Simulation summary

Within PBEsol on r2SCAN geometries, migration of the magnesium interstitial in Nb$_4$N$_3$ (#139) (remark: not checked against measurements) is found to have an E$_m$ in the (001) plane of 2.66 eV, an E$_m$ (3D) of 3.39 eV and a solution energy at the highest saddle point, relative to bulk Mg of 9.44 eV.

Within r2SCAN+rVV10, polar orthorhombic HfO$_2$ (space group 29) with cation-site Er at 6.25% and compensating O vacancies on 1.56% of the O sublattice (in-plane lattice fixed to the polar phase's (001) plane at +2% biaxial strain, most stable orientation of this phase, one Hf$_{30}$Er$_2$O$_{63}$ special quasirandom structure) (remark: not checked against measurements) is found to have a relative energy with respect to the ferroelectric Pca2_1 film of -15.7 meV per formula unit.

Within r2SCAN+rVV10, the band of the Si-O stretch of OH bonded to Si (mixed with the bend of OH bonded to Si; the lower in wavenumber of 2 such; one mode per cell) at the reacting site after the step O-HfCl3* + H2O → O-HfCl2(OH)* + HCl (earlier: HfCl4 binds at O-H and loses Cl as HCl) on α-cristobalite SiO$_2$(101) with a single-silanol density of 4.9 nm⁻² (in-plane cell area of 1.6 nm²) (remark: such values missed their lab check in r2SCAN+rVV10; the product may have lower forms) is found to have a ν̃_harm of 926 1/cm.

Within r2SCAN, an O vacancy with added 2 H near the interface of amorphous SiO2 on amorphous InGaZnO4 (5.6 Å into the amorphous SiO2 from interface 2) (remark: one site in one model; the passivant doesn't stay bonded at the defect; includes a wider rearrangement of the stack; an unsure charge correction; its depth differs with its charge; not checked against measurements) is found to have a reaction energy of passivation with H$_2$ as the atomic reservoir, E$_F$ at midgap of amorphous InGaZnO$_4$ (negative if exothermic) of -3.25 eV.